{"formula": "L13 Pt₃Cu", "xc": "r2SCAN+SOC", "electronic DOS in a window of about ±0.4 eV centered on the Fermi energy [states/eV per atom]": 0.849}
{"formula": "tetragonal Zr₂Si (dizirconium silicide)", "sg": "I4/mcm, No. 140", "case": "lithium-on-silicon substitution, sublattice concentration 1/8", "xc": "DFT (PBEsol)", "electronic DOS in a window of about ±0.4 eV centered on the Fermi energy [states/eV per atom]": 0.744}
{"formula": "monoclinic Sc₄AsSbBi₂", "sg": "P2/m, No. 10", "case": "tin-on-antimony substitution, sublattice concentration 1/4", "xc": "DFT (r2SCAN)", "electronic DOS in a window of about ±0.4 eV centered on the Fermi energy [states/eV per atom]": 0.215}
{"formula": "tetragonal TiCoAl", "sg": "I4mm, No. 107", "case": "zirconium-on-titanium substitution, sublattice concentration 1/9", "xc": "r2SCAN+SOC", "electronic DOS in a window of about ±0.4 eV centered on the Fermi energy [states/eV per atom]": 0.892}
{"formula": "Ti2Mo3Si3", "sg": "C2/c", "case": "Hf substituting for Ti, 1 in 8", "xc": "WC", "electronic DOS in a window of about ±0.4 eV centered on the Fermi energy [states/eV per atom]": 0.635}
{"formula": "alpha′-Ag₃In", "case": "bismuth-on-indium substitution, sublattice concentration 1/8", "xc": "r2SCAN+SOC", "remark": "doubtful", "electronic DOS in a window of about ±0.4 eV centered on the Fermi energy [states/eV per atom]": 0.317}
{"formula": "MgZr3Ti2", "sg": "P4/mmm", "case": "neutral Zr-on-Mg antisite, 24-atom cell", "xc": "r2SCAN+SOC", "electronic DOS in a window of about ±0.4 eV centered on the Fermi energy [states/eV per atom]": 1.192}
{"formula": "rhombohedral W₅Al₂C₃", "sg": "R3̄m, No. 166", "xc": "rMS-RPBEl", "remark": "doubtful: the cell's symmetry or starting geometry may have kept it from a lower structure", "electronic DOS in a window of about ±0.4 eV centered on the Fermi energy [states/eV per atom]": 0.642}
{"formula": "tetragonal CrGeO₄", "sg": "I4₁md, No. 109", "xc": "DFT (r2SCAN)", "electronic DOS in a window of about ±0.4 eV centered on the Fermi energy [states/eV per atom]": 0.159, "spin polarisation of the electronic states near the Fermi level [%]": 99.05, "maximum site-projected spin moment [μ_B]": 1.899}
{"formula": "MgRh3B", "sg": "Amm2", "xc": "WC", "electronic DOS in a window of about ±0.4 eV centered on the Fermi energy [states/eV per atom]": 0.657}
{"formula": "rhombohedral Ti₈C₅", "sg": "R3̄m, No. 166", "case": "platinum-on-titanium substitution (3-fold site), sublattice concentration 1/16", "xc": "optB88-vdW", "electronic DOS in a window of about ±0.4 eV centered on the Fermi energy [states/eV per atom]": 0.565}
{"formula": "orthorhombic CsTlTcFCl₅", "sg": "Imm2, No. 44", "xc": "DFT (PBEsol)", "remark": "doubtful: the average over energy may be far from the value at the Fermi level itself, and can even change the other way", "electronic DOS in a window of about ±0.4 eV centered on the Fermi energy [states/eV per atom]": 0.877}
{"formula": "MgPt5P", "sg": "P4/mmm", "case": "S substituting for P, 1 in 4", "xc": "DFT (r2SCAN)", "electronic DOS in a window of about ±0.4 eV centered on the Fermi energy [states/eV per atom]": 0.354}
{"formula": "trigonal Ru₂Ni₅Ge₂Si₂", "sg": "P3m1, No. 156", "case": "copper-on-nickel substitution (next to 1 Ge, 3 Ni, 6 Ru and 4 Si), sublattice concentration 1/15", "xc": "v2-sregTM", "electronic DOS in a window of about ±0.4 eV centered on the Fermi energy [states/eV per atom]": 0.529}
{"formula": "NbRu2Al", "sg": "Fm-3m", "case": "Li substituting for Nb, 1 in 8", "xc": "OFR2", "electronic DOS in a window of about ±0.4 eV centered on the Fermi energy [states/eV per atom]": 0.439}
{"formula": "HfFe2B2", "sg": "I4/mmm", "case": "neutral B vacancy, 40-atom cell", "xc": "DFT (r2SCAN)", "electronic DOS in a window of about ±0.4 eV centered on the Fermi energy [states/eV per atom]": 0.399, "spin polarisation of the electronic states near the Fermi level [%]": 0.44, "total magnetization of the cell [μ_B]": 1.696, "maximum site-projected spin moment [μ_B]": 2.184}
{"formula": "tetragonal W₂Ag₂CuAl₃", "sg": "P4mm, No. 99", "case": "zirconium-on-tungsten substitution (next to 4 Ag, 4 Al and 4 Cu), sublattice concentration 1/8", "xc": "DFT (r2SCAN)", "electronic DOS in a window of about ±0.4 eV centered on the Fermi energy [states/eV per atom]": 0.569}
{"formula": "orthorhombic Nb₄SiC₂", "sg": "Cmcm, No. 63", "case": "neutral niobium monovacancy (4-fold site), 42 atoms per supercell", "xc": "hybrid DFT (HSE06)", "electronic DOS in a window of about ±0.4 eV centered on the Fermi energy [states/eV per atom]": 0.309}
{"formula": "cubic TaIr₇", "sg": "Fm3̄m, No. 225", "xc": "DFT (LDA)", "electronic DOS in a window of about ±0.4 eV centered on the Fermi energy [states/eV per atom]": 0.759}
{"formula": "tetragonal YMnCrSi₂", "sg": "I4̄m2, No. 119", "case": "lutetium-on-yttrium substitution, sublattice concentration 1/5", "xc": "DFT (r2SCAN)", "electronic DOS in a window of about ±0.4 eV centered on the Fermi energy [states/eV per atom]": 0.499, "spin polarisation of the electronic states near the Fermi level [%]": 12.45, "total magnetization of the cell [μ_B]": 1.996, "maximum site-projected spin moment [μ_B]": 3.149}
{"formula": "monoclinic Sn₅Ge₇", "sg": "P2, No. 3", "xc": "HSEsol", "electronic DOS in a window of about ±0.4 eV centered on the Fermi energy [states/eV per atom]": 0.041}
{"formula": "hexagonal niobium diboride", "case": "sulfur-on-boron substitution, sublattice concentration 1/16", "xc": "hybrid DFT (HSE06)", "electronic DOS in a window of about ±0.4 eV centered on the Fermi energy [states/eV per atom]": 0.348}
{"formula": "Ca2Ir3PdGe4", "sg": "P-4m2", "case": "neutral Ge interstitial, 30-atom cell", "xc": "r2SCAN+SOC", "electronic DOS in a window of about ±0.4 eV centered on the Fermi energy [states/eV per atom]": 0.450}
{"formula": "Sc5SbTe5", "sg": "P-1", "case": "neutral Sb-on-Te antisite (site 2 of 3), 33-atom cell", "xc": "DFT (LDA)", "electronic DOS in a window of about ±0.4 eV centered on the Fermi energy [states/eV per atom]": 0.414}